CuCl2(001), reaction Cu* + 2 Cl* + 2 CF3COOH(g) → Cu vacancy + Cu(CF3COO)2(g) + 2 HCl(g) at a top Cu atom (originally bonded to 4 Cl), 1.67 nm² cell by HSE06-D3(BJ)//r2SCAN+rVV10 (remark: r2SCAN+rVV10 missed its lab check on which materials etch; a lower magnetic state may exist; its electronic state is in doubt) → net reaction energy per atom removed 3.95 eV
(100) crystal plane of beta-phase ZrF4, as a surface, reaction Zr* + 4 F* + 2 Htfac(g) → Zr vacancy + ZrF2(tfac)2(g) + 2 HF(g) (tfac = trifluoroacetylacetonate) at a top Zr atom (originally bonded to 6 F), A = 1.54 nm² per surface cell by r2SCAN+rVV10 (remark: this method missed its lab check on which materials etch) → net reaction energy per atom removed 3.03 eV
SnF4(001), reaction Sn* + 4 F* + DME(g) → Sn vacancy + SnF4(DME)(g) (DME = 1,2-dimethoxyethane) at a top Sn atom (originally bonded to 6 F), 1.65 nm² cell by r2SCAN+rVV10 (remark: not checked against measurements) → net reaction energy per atom removed 2.87 eV
SrF2 (111), reaction Sr* + 2 F* + 2 PMe3(g) → Sr vacancy + SrF2(PMe3)2(g) at a top Sr atom (originally bonded to 7 F), A = 1.29 nm² per surface cell by rev-vdW-DF2//r2SCAN+rVV10 (remark: not checked against measurements) → net reaction energy per atom removed 4.86 eV
six-coordinate site of α-AlF3(01-12), reaction Al* + 3 F* + 2 N2H4(g) → Al vacancy + AlF3(N2H4)2(g) at a top Al atom (originally bonded to 6 F), A = 1.92 nm² per surface cell by RPBE//r2SCAN+rVV10 (remark: not checked against measurements) → net reaction energy per atom removed 1.20 eV
fluorinated (-111) surface of monoclinic ZrO2 with 18.0 F atoms per nm², reaction Zr* + 4 F* + NMe3(g) → Zr vacancy + ZrF4(NMe3)(g) at a top Zr atom (originally bonded to 6 F; already out on the surface, 6.4 Å from its lattice site), restructured surface, 1.33 nm² supercell by HSE06-D3(BJ)//r2SCAN+rVV10 (remark: not checked against measurements; the surface has many rebuilt forms, and lower ones may exist; the surface is metastable, as it has a lower form) → net reaction energy per atom removed 1.35 eV
bulk MgCl2 (R-3m), etch reaction MgCl2(s) + Htfac(g) → MgCl(tfac)(g) + HCl(g) (tfac = trifluoroacetylacetonate) by HSE06-D3(BJ)//r2SCAN+rVV10 (remark: only r2SCAN+rVV10 has a lab check's verdict) → net reaction energy per atom removed 2.15 eV
GaF3(01-12) with one added GaF3 unit, reaction Ga* + 3 F* + 3 HNMe2(g) → Ga(NMe2)3(g) + 3 HF(g) at the added Ga atom (originally bonded to 6 F), 2.01 nm² cell by ωB97M-V//r2SCAN+rVV10 (remark: r2SCAN+rVV10 missed its lab check on which materials etch) → net reaction energy per atom removed 4.22 eV